First-principles data

With PW91, we obtain for a (1 0 0)-oriented Mg2CaSn2S5 surface (#139) (6.0 Å thick) a work function of 3.81 eV. With DFT (PBEsol), we obtain for a neutral antimony vacancy defect (Vac_Sb) (site 1 of 3) in a sheet of BiSb3Se4Te2 (20 atoms per supercell) (remark: doubtful) a work function of 5.78 eV. With r2SCAN+rVV10, we obtain for a (0 0 1)-oriented MoAlB MAB phase surface (10.8 Å thick) a work function of 4.42 eV. Calculations on a (1 0 0)-oriented ordered W0.5Mo0.5 surface (#65) (6.3 Å thick) with DFT (PBE) yield a work function of 4.01 eV. Calculations on a (11-20)-oriented CoCuSn2 surface (#164) (6.0 Å thick) with DFT (PBEsol) yield a work function of 4.45 eV. With DFT (LDA), we obtain for a (0 1 0)-oriented ordered TaAs0.5P0.5 surface (#44) (6.8 Å thick) a work function of 4.83 eV. With DFT (PBE), we obtain for a (0001) film of Cu3Sn (ca. 8 Å thick) a work function of 4.46 eV. Calculations on the (001) surface of Rh3Te4 (C2/m) (5.9 Å film) with AM05 yield a work function of 4.67 eV. Calculations on phosphorus replacing tellurium (P_Te) in a sheet of Hf3S2Se2Te2 (1 of 6 replaced) with DFT (r2SCAN) (remark: doubtful) yield a work function of 5.69 eV. Calculations on a (1 1 0)-oriented CoNiGeSi surface (#25) (4.4 Å thick) with DFT (r2SCAN) yield a work function of 4.93 eV. Calculations on a (1 0 0)-oriented Zr4AgCu surface (#12) (11.4 Å thick) with DFT (r2SCAN) yield a work function of 3.86 eV. With DFT (PBEsol), we obtain for a (0 1 0)-oriented Ni2InSb surface (#31) (18.3 Å thick) a work function of 4.15 eV. Calculations on a (1 0 0)-oriented IrPdGe surface (#129) (9.7 Å thick) with DFT (r2SCAN) yield a work function of 4.99 eV. With DFT (PBE), we obtain for a (0 1 0)-oriented PdNiGe surface (#38) (16.6 Å thick) a work function of 4.64 eV. Calculations on the (100) surface of Cr2PAs (Pmn21) (4.7 Å film) with PW91 (remark: doubtful) yield a work function of 4.75 eV. Calculations on the (100) surface of MgAlB4 (Immm) (9.1 Å film) with DFT (PBEsol) yield a work function of 4.67 eV. With DFT (PBE), we obtain for a (11-20)-oriented TiMoN2 surface (#187) (8.6 Å thick) a work function of 4.05 eV. With DFT (r2SCAN), we obtain for a (1 0 0)-oriented LiLaVO4 surface (#129) (3.8 Å thick) a work function of 2.66 eV. With DFT (PBEsol), we obtain for the (11-20) surface of InNbSi2 (R3m) (3.4 Å film) a work function of 4.45 eV. With DFT (PBEsol), we obtain for a (11-20)-oriented trigonal Ti2C surface (#166) (6.2 Å thick) a work function of 2.62 eV. With DFT (PBEsol), we obtain for a sheet of GeSSe (P2/m) (2 layers) a work function of 5.72 eV. Calculations on a (0001) film of Rh (ca. 11 Å thick) with DFT (PBE) yield a work function of 5.22 eV. With DFT (PBE), we obtain for a (10-10) film of NiTe (thickness ≈ 10 Å, Se substituted for the outermost Te) a work function of 4.95 eV. Calculations on the (110) surface of ZrTaC2 (P4/mmm) (4.6 Å film) with DFT (r2SCAN) yield a work function of 2.99 eV. Calculations on a (110) film of AuGaAl (ca. 11 Å thick) with DFT (PBEsol) yield a work function of 4.63 eV. With DFT (r2SCAN), we obtain for a (11-20)-oriented AlB2P2As surface (#156) (10.0 Å thick) a work function of 4.62 eV. With DFT (PBE), we obtain for a (100) film of NiSi (about 8 Å thick, with Al for the outermost Si) a work function of 4.23 eV. With DFT (PBEsol), we obtain for a (1 1 0)-oriented D03 Fe3Si surface (4.0 Å thick) a work function of 4.75 eV. Calculations on a sheet of SnCuO2 (P4mm) (2 layers) with optB86b-vdW+U yield a work function of 5.48 eV. Calculations on a (0 0 1)-oriented CoNiSi2 surface (#4) (8.8 Å thick) with DFT (PBEsol) yield a work function of 4.76 eV. Calculations on a (0 1 0)-oriented TaAsP surface (#12) (5.0 Å thick) with DFT (r2SCAN) yield a work function of 4.68 eV. Calculations on a (0 1 0)-oriented zeta-Fe2N-type W2C surface (12.1 Å thick) with DFT (PBE) yield a work function of 4.35 eV. As measured, W2C (phase not stated) has a work function of 4.58 eV (Richardson value, A = 190 A/cm2K2, thermionic emission).